Simulation summary

| Formula | Symmetry | Case | Theory | Result |
|---|---|---|---|---|
| ZrRuSi | Cc | - | vdW-DF3-opt1 | DOS within ~0.4 eV of EF 0.422 states/eV per atom |
| Ag1 Mo6 Pt1 | No. 200 | - | HSE06 | DOS within ~0.4 eV of EF 0.685 states/eV per atom |
| L21 FeCo₂Ga | - | - | PBEsol | DOS within ~0.4 eV of EF 0.487 states/eV per atom; spin polarization near EF -7.98 %; max. atomic spin moment ms 2.756 μ_B |
| Co1 Fe1 Mn2 N4 | No. 82 | - | HSE06 | DOS within ~0.4 eV of EF 0.377 states/eV per atom |
| Cu4 Pd1 Ta1 | No. 216 | neutral v_Pd defect, 24-atom supercell | r2SCAN+SOC | DOS within ~0.4 eV of EF 0.479 states/eV per atom |
| Zr2VPt | P4/mmm | neutral V vacancy, 32-atom cell | PBEsol | DOS within ~0.4 eV of EF 1.031 states/eV per atom; spin polarization near EF -2.80 %; net magnetic moment of the simulation cell (spin only) 0.375 μ_B; max. atomic spin moment ms 0.972 μ_B |
| Pd2 Te3 | No. 148 | neutral Nᵢ defect, 40-atom supercell | rev-vdW-DF2 | DOS within ~0.4 eV of EF 0.500 states/eV per atom |
| Ir1 Nb1 | No. 123 | Ti_Nb defect, substituted fraction x = 1/16 | MGGAC | DOS within ~0.4 eV of EF 0.817 states/eV per atom |